DFT results

Within r²SCAN on r²SCAN+rVV10 geometries, a free-standing (111) film of 4 cation layers cut from non-polar orthorhombic (Pbcn) HfO2 (indexed on a 4.9 × 5.7 × 5.2 Å cell, bare) (remark: not checked against measurements; it may have no barrier to the lower form; only metastable) is found to have a surface energy σ (mean of both faces) of 1.49 J/m^2, a relative energy ΔE referenced to monoclinic P21/c bulk of 651.9 meV per cation and an absolute vacuum-level difference between the two surfaces of 0.00 eV.
a free-standing (100) film of 6 cation layers cut from polar orthorhombic (Pca21) ZrO2 (polar axis c, with 1 × (3 O replaced by 2 N) on each face per 26 Å² cell) was studied in HSE06 on r²SCAN+rVV10 geometries (remark: not checked against measurements), where its surface energy σ (mean of both faces, relative to the crystal and free NH3 and H2O at 0 K) equals 4.77 J/m^2, its excess energy over the bulk monoclinic (P21/c) polymorph and free NH3 and H2O molecules at 0 K equals 1339.4 meV per cation, its E(parent bulk) − E(monoclinic P21/c bulk) equals 62.7 meV per cation, its reaction energy ΔE of the bare slab with NH3, giving off H2O, per 3 O removed and 2 N incorporated (ΔE < 0 favourable) equals 5.454 eV, its absolute vacuum-level difference between the two surfaces equals 0.04 eV and its IE shift vs. bare film (from bulk E_v, avg. of both faces) equals -0.26 eV.